Computed values

When the (11-20) Ga₄AlAs₄Sb surface (No. 160) (8.1 Å film) is calculated with PBEsol, the EA is 4.10 eV.

When CoAlCl₆ (No. 5) is calculated with HISS (remark: doubtful), the electron effective mass m* is 3.94 m_e.